First-principles data

With r2SCAN meta-GGA, we obtain for Mg3Ru2Ag in P4/mmm a resistivity times mean free path, ρλ (mean over directions) of 14.25 10⁻¹⁶ Ω m², a resistivity times mean free path, ρλ (in the basal plane) of 14.37 10⁻¹⁶ Ω m² and a resistivity times mean free path, ρλ (along c) of 14.01 10⁻¹⁶ Ω m². Calculations on BaMgOPo in P63mc (+3% biaxial strain in the (0001) plane, other dimensions held) with DFT (PBEsol) (remark: without LO-TO splitting) yield a highest zone-center phonon of 605 cm-1. With vdW-DF3-opt2, we obtain for monoclinic RbTaSI4 in C2, No. 5 a volume of 36.5 Å³/atom. With WC, we obtain for monoclinic WMoGe4 in C2/m, No. 12 a density of states within about 0.2 eV of the Fermi level of 0.256 states/eV per atom. Calculations on Ca3Al2As4 in C2/c (+1.2% biaxial strain in the (010) plane) with DFT (PBEsol) yield a lowest optical phonon at the zone centre (negative if imaginary) of 65.21 cm⁻¹. Calculations on LaCuRhGe2 in I-4m2 with DFT (PBEsol) yield a density of states within about 0.2 eV of the Fermi level of 0.705 states/eV per atom, a shear modulus (Hill average) of 40.38 GPa, a Young's modulus (Hill average) of 108.7 GPa, an elastic constant C11 of 175.6 GPa, an elastic constant C12 of 72.21 GPa and an elastic constant C13 of 101.2 GPa. Calculations on monoclinic Y3GeTe2 in C2/m, No. 12 with DFT (PBEsol) yield a theoretical band gap of 0.00 eV. Calculations on monoclinic HfTiMo2Si4 in Pm, No. 6 with r2SCAN+rVV10 yield a density of states within about 0.2 eV of the Fermi level of 0.422 states/eV per atom. Calculations on hexagonal Zr2S in P63/mmc, No. 194 ([0001] axis strained uniaxially by +1.5%) with r2SCAN meta-GGA yield a volume of 20.6 Å³/atom. With PBEsol+SOC, we obtain for Ag4SnSb in P4/mmm (+1.5% biaxial strain in the (110) plane) a density of states within about 0.2 eV of the Fermi level of 0.341 states/eV per atom. Calculations on tetragonal ScGa4N5 in I4/m, No. 87 with DFT (PBEsol) yield a bulk modulus of 220 GPa. Calculations on tetragonal Ge3Te in P4/mmm, No. 123 with MS0 yield a volume of 21.9 Å³/atom. With r2SCAN+rVV10, we obtain for cubic TiAgNiAl in F-43m, No. 216 a formation energy of -0.28 eV/atom. Calculations on tetragonal Ca4BiTe2Br in I4/mmm, No. 139 (pressure: 1 GPa) with r2SCAN+D3(BJ)-ATM+SOC yield a theoretical smallest direct gap of 0.973 eV. Calculations on orthorhombic Zn3SeTe2 in Pmm2, No. 25 with DFT (PBEsol) yield a lowest optical phonon at the zone centre (negative if imaginary) of 38.70 cm⁻¹. With DFT (PBEsol), we obtain for orthorhombic NiAgIn in Imma, No. 74 a formation energy of 0.01 eV/atom.